{"formula": "cesium hydroxide", "sg": "Pnma", "case": "carbon incorporated on the oxygen sublattice (CO), at the chemical potential limit most favorable to the defect", "xc": "r²SCAN with HSE06 band edges", "remark": "further charges may be stable", "formation energy (charge +3, Fermi level at VBM) [eV]": -3.75, "formation energy (charge +2, Fermi level at VBM) [eV]": -2.35, "formation energy (charge +1, Fermi level at VBM) [eV]": 0.84, "formation energy (charge 0, Fermi level at VBM) [eV]": 4.46, "formation energy (charge -1, Fermi level at VBM) [eV]": 8.66, "formation energy (charge -2, Fermi level at VBM) [eV]": 14.11}
{"formula": "Ruddlesden–Popper NaPrTiO4", "case": "neutral oxygen monovacancy (VO), Wyckoff 4f, x = 0.75, y = 0.25, z = 0.26, oxygen-rich growth conditions", "xc": "DFT (r2SCAN)", "defect formation enthalpy ΔHf [eV]": 6.0}
{"formula": "Sc4SbS3", "sg": "P63/mmc", "case": "(10-11)-oriented surface, Sb (out of ScSb) termination above Sc, Sc, S, S, ScS, ScSb, S, Sc (out of ScSb) and Sc and, on the other side, Sb (out of ScSb) termination above Sc, Sc, S, ScS, ScSb, S, Sc (out of ScSb) and Sc", "xc": "DFT (r2SCAN)", "mean E_surf [J m⁻²]": 0.95, "mean direction-averaged surface stress (tensile positive) [N/m]": 1.6}
{"formula": "HfV2O6", "sg": "C2/m", "xc": "r²SCAN+U", "distance to the convex hull [meV/atom]": 57, "mass per unit volume [g cm⁻³]": 5.10, "E_form (SOC) [eV/atom]": -2.885}
{"formula": "L11 PtAg", "case": "(0001)-oriented surface, Ag termination above Pt", "xc": "DFT (r2SCAN)", "electron work function [eV]": 4.7}
{"formula": "Nb4GaC3", "sg": "P63/mmc", "case": "(0001) surface, ending in Nb over C", "xc": "DFT (r2SCAN)", "electron work function [eV]": 4.5}
{"formula": "MnxGa1−xPd2 (x = 0.25)", "sg": "Pnma", "case": "substitutionally disordered alloy", "xc": "DFT (r2SCAN)", "formation enthalpy [eV/atom]": -0.6}
{"formula": "Ca3CoRhO6", "sg": "R-3c", "xc": "DFT (r2SCAN)", "on-site magnetic moment m_Co [μ_B]": 2.72, "on-site magnetic moment m_Rh [μ_B]": 0.36, "on-site magnetic moment m_O [μ_B]": 0.12, "experiment": "ordered moment 3.7 μB (for Co, along c, ordered trigonal prismatic Co site, neutron diffraction)"}
{"formula": "CaNi4Sn2", "sg": "I4/mcm", "case": "isolated Si impurity", "xc": "DFT (r2SCAN)", "remark": "it replaces Sn", "solution enthalpy at the solid solubility limit [eV]": 0.52, "solute relaxation volume [Å³ per solute atom]": -9.8}
{"formula": "LaCo5", "sg": "Imma", "case": "(011) surface, ending in half a plane of Co over La", "xc": "DFT (r2SCAN)", "Δz of surface Co (positive away from the slab center) [Å]": -0.32}
{"formula": "Sr2Bi2O5", "sg": "P21/m", "case": "F on O's site, site 4f at 0.19 0.51 0.93", "xc": "hybrid DFT (HSE06)", "(+/0) charge transition level above the VBM [eV]": 2.77, "(+/0) charge transition level below the CBM [eV]": 0.45, "(0/-) charge transition level above the VBM [eV]": 2.89, "(0/-) charge transition level below the CBM [eV]": 0.32}
{"formula": "ordered AgSn0.5Ge0.5S2", "sg": "Pmn21", "case": "(0 1 0)-oriented surface, 2 S termination above 2 Ag, from the bulk band edges", "xc": "hybrid DFT (HSE06)", "IP [eV]": 5.9}
{"formula": "4H-silicon carbide", "sg": "P63mc", "case": "sulfur–carbon complex (S_C–C_i)", "xc": "hybrid DFT (HSE06)", "net magnetic moment of the defect with charge +1 [μ_B]": 1}
{"formula": "MgNiO2", "sg": "P4/mmm", "case": "(1 1 0)-oriented surface, MgNiO2 termination above MgNiO2, from the bulk band edges", "xc": "hybrid DFT (HSE06)", "CBM depth below vacuum [eV]": 1.0}
{"formula": "β-Ge3N4", "sg": "P63/m", "case": "N on Ge's site", "xc": "r²SCAN with HSE06 band edges", "unpaired-electron count n_unp at a net charge of +1": 0.00, "unpaired-electron count n_unp at a net charge of 0": 1, "unpaired-electron count n_unp at a net charge of -1": 0.00, "unpaired-electron count n_unp at a net charge of -2": 1}
{"formula": "wurtzite boron phosphide", "case": "carbon incorporated on the phosphorus sublattice (CP), at the chemical potential limit most favorable to the defect", "xc": "r²SCAN with HSE06 band edges", "formation energy with the Fermi level at midgap [eV]": 1.42}